Calculated properties

MACE-MPA-0 (machine-learned potential) run on Zr8Ru3Zn in #123 finished: shear modulus (VRH average) = 48.53 GPa, isotropic Young's modulus in the Voigt–Reuss–Hill (VRH) scheme = 130.7 GPa, stiffness matrix element C11 = 225.3 GPa, stiffness matrix element C12 = 98.99 GPa, stiffness matrix element C13 = 110.5 GPa, stiffness matrix element C33 = 189.2 GPa
r2SCAN+D3(BJ) run on strontium indate in #166 finished: shear modulus (VRH average) = 33.44 GPa, isotropic Young's modulus in the Voigt–Reuss–Hill (VRH) scheme = 91.24 GPa, stiffness matrix element C11 = 137.2 GPa, stiffness matrix element C12 = 87.07 GPa, stiffness matrix element C13 = 92.42 GPa
r²SCAN run on LaGaB2O6 in R-3 finished: shear modulus (VRH average) = 56.55 GPa, isotropic Young's modulus in the Voigt–Reuss–Hill (VRH) scheme = 151.9 GPa, stiffness matrix element C11 = 312.2 GPa, stiffness matrix element C12 = 134.6 GPa, stiffness matrix element C13 = 112.9 GPa
PET-OMat-S (machine-learned potential) run on ordered VSi0.5Ge0.5 in #26 finished: shear modulus (VRH average) = 78.44 GPa, isotropic Young's modulus in the Voigt–Reuss–Hill (VRH) scheme = 202.0 GPa, VRH Poisson's ratio = 0.287, longitudinal acoustic velocity (polycrystalline average) = 6.598 km s⁻¹, polycrystalline transverse sound velocity = 3.604 km s⁻¹, ΘD (elastic) = 497.3 K
PET-OMAD-S (machine-learned potential) run on Cu2SiS2Se in #44 finished: shear modulus (VRH average) = 31.92 GPa, isotropic Young's modulus in the Voigt–Reuss–Hill (VRH) scheme = 84.90 GPa, VRH Poisson's ratio = 0.330, longitudinal acoustic velocity (polycrystalline average) = 5.254 km s⁻¹, polycrystalline transverse sound velocity = 2.648 km s⁻¹, ΘD (elastic) = 336.5 K
PET-OMat-S (machine-learned potential) run on NiPd5In4 in C2/m finished: shear modulus (VRH average) = 21.80 GPa, isotropic Young's modulus in the Voigt–Reuss–Hill (VRH) scheme = 60.82 GPa, VRH Poisson's ratio = 0.395, longitudinal acoustic velocity (polycrystalline average) = 3.710 km s⁻¹, polycrystalline transverse sound velocity = 1.548 km s⁻¹, ΘD (elastic) = 194.8 K
MACE-MPA-0 (machine-learned potential) run on Na2Nb2Se3O in #156 finished: shear modulus (VRH average) = 33.69 GPa, isotropic Young's modulus in the Voigt–Reuss–Hill (VRH) scheme = 87.58 GPa, stiffness matrix element C11 = 157.8 GPa, stiffness matrix element C12 = 56.98 GPa, stiffness matrix element C13 = 31.04 GPa, stiffness matrix element C33 = 116.1 GPa
GGA-PBEsol run on ordered Cs0.5Rb1.5PCl5 in #25 finished: shear modulus (VRH average) = 6.63 GPa, isotropic Young's modulus in the Voigt–Reuss–Hill (VRH) scheme = 16.76 GPa, VRH Poisson's ratio = 0.263, longitudinal acoustic velocity (polycrystalline average) = 2.740 km s⁻¹, polycrystalline transverse sound velocity = 1.553 km s⁻¹
PET-OMat-S (machine-learned potential) run on ordered W0.5Mo0.5N in #187 finished: shear modulus (VRH average) = 130.9 GPa, isotropic Young's modulus in the Voigt–Reuss–Hill (VRH) scheme = 349.6 GPa, stiffness matrix element C11 = 570.7 GPa, stiffness matrix element C12 = 206.2 GPa, stiffness matrix element C13 = 262.9 GPa, stiffness matrix element C33 = 589.0 GPa
PET-OMat-S (machine-learned potential) run on Ti3Co4Rh in #166 finished: shear modulus (VRH average) = 49.68 GPa, isotropic Young's modulus in the Voigt–Reuss–Hill (VRH) scheme = 136.5 GPa, stiffness matrix element C11 = 283.6 GPa, stiffness matrix element C12 = 158.8 GPa, stiffness matrix element C13 = 115.6 GPa, stiffness matrix element C33 = 283.2 GPa
PET-OMat-S (machine-learned potential) run on NaAg2GeSi in #107 finished: shear modulus (VRH average) = 16.12 GPa, isotropic Young's modulus in the Voigt–Reuss–Hill (VRH) scheme = 43.94 GPa, stiffness matrix element C11 = 86.08 GPa, stiffness matrix element C12 = 19.57 GPa, stiffness matrix element C13 = 47.09 GPa, stiffness matrix element C33 = 91.39 GPa
MACE-MPA-0 (machine-learned potential) run on Zr2PbB in #166 finished: shear modulus (VRH average) = 29.76 GPa, isotropic Young's modulus in the Voigt–Reuss–Hill (VRH) scheme = 79.66 GPa, stiffness matrix element C11 = 139.5 GPa, stiffness matrix element C12 = 64.09 GPa, stiffness matrix element C13 = 43.14 GPa, stiffness matrix element C33 = 160.4 GPa
GGA-PBEsol run on ordered Sn0.5Ge0.5S in #123 finished: shear modulus (VRH average) = 34.67 GPa, isotropic Young's modulus in the Voigt–Reuss–Hill (VRH) scheme = 88.56 GPa, stiffness matrix element C11 = 109.8 GPa, stiffness matrix element C12 = 73.10 GPa, stiffness matrix element C13 = 15.02 GPa, stiffness matrix element C33 = 169.9 GPa
GGA-PBEsol run on Cs2K2ZnBi2 in #166 finished: shear modulus (VRH average) = 5.63 GPa, isotropic Young's modulus in the Voigt–Reuss–Hill (VRH) scheme = 14.41 GPa, stiffness matrix element C11 = 19.77 GPa, stiffness matrix element C12 = 7.35 GPa, stiffness matrix element C13 = 3.83 GPa
PET-OMat-S (machine-learned potential) run on Nb4W2Mo3 in P-3m1 finished: shear modulus (VRH average) = 71.92 GPa, isotropic Young's modulus in the Voigt–Reuss–Hill (VRH) scheme = 194.9 GPa, stiffness matrix element C11 = 313.9 GPa, stiffness matrix element C12 = 173.2 GPa, stiffness matrix element C13 = 184.5 GPa, stiffness matrix element C33 = 305.1 GPa
PET-MAD-S 1.6 (machine-learned potential) run on AuCu5 in #189 finished: shear modulus (VRH average) = 43.70 GPa, isotropic Young's modulus in the Voigt–Reuss–Hill (VRH) scheme = 118.5 GPa, stiffness matrix element C11 = 200.0 GPa, stiffness matrix element C12 = 122.3 GPa, stiffness matrix element C13 = 91.19 GPa, stiffness matrix element C33 = 225.8 GPa
r2SCAN+rVV10 run on tin selenide in #166 finished: shear modulus (VRH average) = 17.14 GPa, isotropic Young's modulus in the Voigt–Reuss–Hill (VRH) scheme = 42.68 GPa, stiffness matrix element C11 = 84.92 GPa, stiffness matrix element C12 = 28.20 GPa, stiffness matrix element C13 = 14.01 GPa; vs experiment: SnSe (α, Pnma): shear modulus 16 GPa, Young's modulus 39 GPa
PET-OMat-S (machine-learned potential) run on TaCu5 in #12 finished: shear modulus (VRH average) = 43.06 GPa, isotropic Young's modulus in the Voigt–Reuss–Hill (VRH) scheme = 117.7 GPa, VRH Poisson's ratio = 0.367, longitudinal acoustic velocity (polycrystalline average) = 4.393 km s⁻¹, polycrystalline transverse sound velocity = 2.016 km s⁻¹, ΘD (elastic) = 287.4 K
PET-OMAD-S (machine-learned potential) run on B5Al3PSb7 in #25 finished: shear modulus (VRH average) = 44.17 GPa, isotropic Young's modulus in the Voigt–Reuss–Hill (VRH) scheme = 111.9 GPa, VRH Poisson's ratio = 0.267, empirical-model Hv = 6.670 GPa, longitudinal acoustic velocity (polycrystalline average) = 5.211 km s⁻¹, polycrystalline transverse sound velocity = 2.938 km s⁻¹
PET-MAD-S 1.6 (machine-learned potential) run on Ir4Mg3Si in #139, on the lattice of Ir4Zn3Si finished: shear modulus (VRH average) = 125.2 GPa, isotropic Young's modulus in the Voigt–Reuss–Hill (VRH) scheme = 315.7 GPa, stiffness matrix element C11 = 402.4 GPa, stiffness matrix element C12 = 135.1 GPa, stiffness matrix element C13 = 142.0 GPa, stiffness matrix element C33 = 345.8 GPa
MACE-MPA-0 (machine-learned potential) run on SrIr2In9 in #191 finished: shear modulus (VRH average) = 16.86 GPa, isotropic Young's modulus in the Voigt–Reuss–Hill (VRH) scheme = 45.85 GPa, stiffness matrix element C11 = 86.96 GPa, stiffness matrix element C12 = 64.42 GPa, stiffness matrix element C13 = 38.24 GPa, stiffness matrix element C33 = 59.60 GPa
GGA-PBEsol run on KTlBiH in #156 finished: shear modulus (VRH average) = 10.15 GPa, isotropic Young's modulus in the Voigt–Reuss–Hill (VRH) scheme = 25.61 GPa, stiffness matrix element C11 = 50.32 GPa, stiffness matrix element C12 = 20.94 GPa, stiffness matrix element C13 = 9.55 GPa, stiffness matrix element C33 = 14.92 GPa
PET-MAD-S 1.6 (machine-learned potential) run on Hf3Si5Ge in #5 finished: shear modulus (VRH average) = 91.36 GPa, isotropic Young's modulus in the Voigt–Reuss–Hill (VRH) scheme = 222.9 GPa, VRH Poisson's ratio = 0.220, longitudinal acoustic velocity (polycrystalline average) = 5.482 km s⁻¹, polycrystalline transverse sound velocity = 3.284 km s⁻¹, ΘD (elastic) = 426.6 K
MACE-MPA-0 (machine-learned potential) run on RuCo3CuAl3 in #99 finished: shear modulus (VRH average) = 85.78 GPa, isotropic Young's modulus in the Voigt–Reuss–Hill (VRH) scheme = 222.0 GPa, stiffness matrix element C11 = 245.6 GPa, stiffness matrix element C12 = 157.6 GPa, stiffness matrix element C13 = 133.2 GPa, stiffness matrix element C33 = 279.2 GPa
GGA-PBEsol run on HfPbO4 in Cmmm finished: shear modulus (VRH average) = 73.91 GPa, isotropic Young's modulus in the Voigt–Reuss–Hill (VRH) scheme = 194.6 GPa, VRH Poisson's ratio = 0.316, longitudinal acoustic velocity (polycrystalline average) = 5.408 km s⁻¹, polycrystalline transverse sound velocity = 2.803 km s⁻¹
AM05 run on YGaF6 in #225 finished: shear modulus (VRH average) = 35.72 GPa, isotropic Young's modulus in the Voigt–Reuss–Hill (VRH) scheme = 94.49 GPa, stiffness matrix element C11 = 231.3 GPa, stiffness matrix element C12 = 17.65 GPa, stiffness matrix element C44 = 13.43 GPa
GGA-PBEsol run on HfPtGe in Pnma finished: shear modulus (VRH average) = 89.34 GPa, isotropic Young's modulus in the Voigt–Reuss–Hill (VRH) scheme = 232.2 GPa, VRH Poisson's ratio = 0.299, longitudinal acoustic velocity (polycrystalline average) = 4.569 km s⁻¹, polycrystalline transverse sound velocity = 2.445 km s⁻¹, ΘD (elastic) = 319.2 K
PET-OMat-S (machine-learned potential) run on Ir3Au in R-3m finished: shear modulus (VRH average) = 97.82 GPa, isotropic Young's modulus in the Voigt–Reuss–Hill (VRH) scheme = 260.4 GPa, relative energy E_rel (reference: I4/mmm structure) = -151.8 meV/atom, VRH Poisson's ratio = 0.331, longitudinal acoustic velocity (polycrystalline average) = 4.299 km s⁻¹, polycrystalline transverse sound velocity = 2.160 km s⁻¹
PET-OMat-S (machine-learned potential) run on HfVO4 in #113 finished: shear modulus (VRH average) = 102.4 GPa, isotropic Young's modulus in the Voigt–Reuss–Hill (VRH) scheme = 264.9 GPa, stiffness matrix element C11 = 284.9 GPa, stiffness matrix element C12 = 191.6 GPa, stiffness matrix element C13 = 149.3 GPa, stiffness matrix element C33 = 380.4 GPa
rVV10 run on FeOI in #13 finished: shear modulus (VRH average) = 21.80 GPa, isotropic Young's modulus in the Voigt–Reuss–Hill (VRH) scheme = 55.84 GPa, largest local spin magnetic moment μ_spin = 3.426 μ_B, VRH Poisson's ratio = 0.281
PET-OMat-S (machine-learned potential) run on Y2Ag2MgGa2 in #1, P1 order finished: shear modulus (VRH average) = 25.41 GPa, isotropic Young's modulus in the Voigt–Reuss–Hill (VRH) scheme = 67.66 GPa, max. Γ phonon freq. (computed cell) = 319.1 1/cm, configurational energy (C2/m ordering taken as zero) = 41.16 meV/atom, VRH Poisson's ratio = 0.331, longitudinal acoustic velocity (polycrystalline average) = 4.040 km s⁻¹
PET-OMAD-S+D3(BJ) (machine-learned potential) run on Y2S2Se in #71 finished: shear modulus (VRH average) = 26.03 GPa, isotropic Young's modulus in the Voigt–Reuss–Hill (VRH) scheme = 66.47 GPa, max. Γ phonon freq. (computed cell) = 315.0 1/cm, VRH Poisson's ratio = 0.277, longitudinal acoustic velocity (polycrystalline average) = 4.498 km s⁻¹, polycrystalline transverse sound velocity = 2.500 km s⁻¹